Computed values

Q: What does PBEsol give for tetragonal Rh2CoPb [I4/mmm]?
A: The average volume per atom is 14.9 Å3/atom.

Task: estimate the SevenNet-l3i5 (machine-learned potential) result for trigonal RbAlSe2O8 [P-3m1] (12 GPa).
Answer: average volume per atom 13.3 Å3/atom